Calculated properties

formula, symmetry, theory, result
InBrCl2, C2/m, r2SCAN+rVV10, net magnetic moment 0.00 μB/atom
LiLa2AgO4, "P4/mmm, no. 123", r2SCANh, calculated least direct gap 3.28 eV; calculated band gap with spin-orbit coupling 1.89 eV; density 6.35 g/cm³; energy above competing phases 126 meV/atom
AuMo2CO2, "P-6m2, no. 187", r2SCAN meta-GGA, formation energy -1.00 eV/atom
Tl2InSe3(310) surface, "Ibam, no. 72", r2SCAN+rVV10, ionization energy 4.73 eV